## Ca2(CN2)F2 (P-3m1)
DFT-HSE06 results
E_f: -2.25 eV/atom